1. FePt$_2$Ni (P4/mmm), Sn$_{Ni}$, 1/8 substitution: DFT-PBEsol D(E) averaged from about 0.4 eV below to about 0.4 eV above E$_F$ 0.988 states/eV per atom, DOS spin polarization near E$_F$ -56.75 %, maximum site-projected spin moment 3.105 Bohr magnetons